{"formula": "the gas-phase protolysis SiF3NH2 + NH3 → SiF2(NH2)2 + HF", "xc": "transition-state theory with Eckart tunneling on CCSD(T)//ωB97X-D3(BJ)", "remark": "the same calculation in ωB97M-V missed its lab check on rates", "log10 of the rate constant in cm³ molecule⁻¹ s⁻¹ (100 °C, high-pressure limit)": -28.5, "log10 of the rate constant in cm³ molecule⁻¹ s⁻¹ (200 °C, high-pressure limit)": -25.5, "log10 of the rate constant in cm³ molecule⁻¹ s⁻¹ (300 °C, high-pressure limit)": -23.4, "log10 of the rate constant in cm³ molecule⁻¹ s⁻¹ (400 °C, high-pressure limit)": -22.0}